{"compound": "Cl-terminated Si(100)-(2×1) with 3.4 Cl per nm² replaced by F", "system": "one impact of a neutral 25 eV Ar atom, normal incidence, impact parameter 1.55 Å to F (1.5 Å above the top) and 1.89 Å to Si (at the top), slab at 0 K, at the instant of peak force on the projectile", "method": "RPBE on r²SCAN geometries", "remark": "not checked against measurements; one trajectory, not a mean", "potential energy relative to the slab at rest and the projectile at infinity [eV]": 13.45}
{"compound": "clean (110)-oriented tungsten surface", "system": "one impact of a neutral 50 eV Ar atom, normal incidence, impact line 1.57 Å from one top W atom and 1.69 Å from another top W atom, slab at 0 K, at peak force on the projectile", "method": "r2SCAN", "remark": "not checked against measurements; one trajectory, not a mean", "potential energy relative to the slab at rest and the projectile at infinity [eV]": 33.40}
{"compound": "uncovered TiN(100) substrate", "system": "one impact of a neutral 35 eV Ar atom, incident along the normal, aimed at a point 0.1 Å from the highest Ti atom, on a line that passes 0.10 Å from Ti 0.2 Å below the top and 0.10 Å from N 2.2 Å below the top, slab at 0 K, at the moment of the greatest force on the projectile", "method": "PBEsol on r²SCAN geometries", "remark": "not checked against measurements; one trajectory, not a mean", "potential energy relative to the slab at rest and the projectile at infinity [eV]": 20.50}
{"compound": "pristine Ge(100) in the p(2×2) asymmetric-dimer structure", "system": "one impact of a neutral 25 eV Ar atom, normal incidence, aimed at a point 0.1 Å from the middle of the widest gap between the top atoms, trajectory passing 1.88 Å from a Ge atom 1.6 Å below the top and 0.26 Å from a Ge atom 3.0 Å below the top, slab at 0 K, at peak force on the projectile", "method": "r2SCAN", "remark": "not checked against measurements; one trajectory, not a mean", "potential energy relative to the slab at rest and the projectile at infinity [eV]": 17.16}
{"compound": "clean m-HfO2(-111)", "system": "one impact of a neutral 25 eV Ar atom, θ = 30°, impact parameters 0.55 Å to Hf at 1.2 Å below the top and 1.68 Å to O at 0.6 Å below the top, T = 0 K, snapshot at maximum force on the projectile", "method": "RPBE on r²SCAN geometries", "remark": "not checked against measurements; one trajectory, not a mean", "potential energy relative to the slab at rest and the projectile at infinity [eV]": 19.84}
{"compound": "bare Ru(0001)", "system": "one impact of a neutral 25 eV O atom, incident along the normal, aimed at a point 0.1 Å from the highest Ru atom, on a line that passes 0.10 Å from Ru at the top and 1.48 Å from Ru 2.0 Å below the top, slab at 0 K, at the moment of the greatest force on the projectile", "method": "r2SCAN", "remark": "not checked against measurements; the pseudopotentials make the closest collision's repulsion too high; one trajectory, not a mean", "potential energy relative to the slab at rest and the projectile at infinity [eV]": 21.88}
{"compound": "free monolayer of h-BN", "system": "one impact of a neutral 5 eV F atom, incident along the normal, on a line that passes 0.71 Å from B at the top and 0.73 Å from N at the top, slab at 0 K, at the moment of the greatest force on the projectile", "method": "RPBE on r²SCAN geometries", "remark": "not checked against measurements; one trajectory, not a mean", "potential energy relative to the slab at rest and the projectile at infinity [eV]": 2.69}
{"compound": "reconstructed variant of F-bearing amorphous Al2O3", "system": "one impact of a neutral 25 eV Ar atom, normal incidence (polar angle 0°), impact parameter 0.1 Å to the highest atom (F), 0.07 Å to F 1.3 Å above the top and 0.98 Å to Al at the top, slab temperature 0 K, at the force maximum on the projectile", "method": "r2SCAN", "remark": "not checked against measurements; one trajectory, not a mean; a learned potential made the glass", "potential energy relative to the slab at rest and the projectile at infinity [eV]": 10.06}
{"compound": "amorphous SiO2 with 1.4 free OH groups per nm²", "system": "one impact of a neutral 5 eV O atom, incident along the normal, aimed at a point 0.1 Å from the highest Si atom, on a line that passes 1.28 Å from O at the top and 1.96 Å from H 0.1 Å above the top, slab at 0 K, at the moment of the greatest force on the projectile", "method": "RPBE on r²SCAN geometries", "remark": "not checked against measurements; one trajectory, not a mean; a learned potential made the glass", "potential energy relative to the slab at rest and the projectile at infinity [eV]": 2.80}
{"compound": "Si0.5Ge0.5(100)-(2×1), with one Cl on each dimer atom", "system": "one impact of a neutral 35 eV Ar atom, incident along the normal, aimed at a point 0.1 Å from the highest atom, which is Cl, on a line that passes 0.10 Å from Cl 2.0 Å above the top and 0.75 Å from Ge at the top, slab at 0 K, at the moment of the greatest force on the projectile", "method": "RPBE on r²SCAN geometries", "remark": "not checked against measurements; one trajectory, not a mean", "potential energy relative to the slab at rest and the projectile at infinity [eV]": 18.88}
{"compound": "clean (111)-oriented copper surface", "system": "one impact of a neutral 25 eV Xe atom, normally incident on a substrate at 0 K, aimed 0.1 Å off the outermost copper atom, along a line 0.10 Å from top-layer copper and 1.36 Å from copper 2.1 Å beneath the top, when the projectile experiences its largest force", "method": "RPBE on r²SCAN geometries", "remark": "not checked against measurements; one trajectory, not a mean", "potential energy relative to the slab at rest and the projectile at infinity [eV]": 10.57}
{"compound": "ML WSe2", "system": "one impact of a neutral 25 eV Xe atom, incident along the normal, aimed at a point 0.1 Å from the highest W atom, on a line that passes 1.84 Å from Se at the top and 1.87 Å from Se at the top, slab at 0 K, at the moment of the greatest force on the projectile", "method": "r²SCAN+rVV10 on r²SCAN geometries", "remark": "not checked against measurements; one trajectory, not a mean", "potential energy relative to the slab at rest and the projectile at infinity [eV]": 14.46}
{"compound": "amorphous Si3N4 bearing fluorine and NH in a rearranged geometry", "system": "one impact of a neutral 5 eV O atom, normal incidence, impact parameter 1.77 Å to H (0.7 Å above the top) and 1.30 Å to N (at the top), slab at 0 K, at the instant of peak force on the projectile", "method": "r2SCAN", "remark": "not checked against measurements; one trajectory, not a mean; a learned potential made the glass", "potential energy relative to the slab at rest and the projectile at infinity [eV]": 1.36}
{"compound": "ML WS2", "system": "one impact of a neutral 25 eV Ar atom, incident normally, aim point 0.1 Å from the uppermost atom, S, path passing top-level S at 0.10 Å and W 1.6 Å below the top at 1.73 Å, slab at 0 K, at the instant the projectile feels the largest force", "method": "RPBE on r²SCAN geometries", "remark": "not checked against measurements; one trajectory, not a mean", "potential energy relative to the slab at rest and the projectile at infinity [eV]": 13.10}
{"compound": "clean m-ZrO2(-111)", "system": "one impact of a neutral 25 eV Ar atom, normal incidence, impact line 0.79 Å from an O atom 1.2 Å below the top and 1.61 Å from a Zr atom 1.2 Å below the top, slab at 0 K, at peak force on the projectile", "method": "r2SCAN", "remark": "not checked against measurements; one trajectory, not a mean", "potential energy relative to the slab at rest and the projectile at infinity [eV]": 12.02}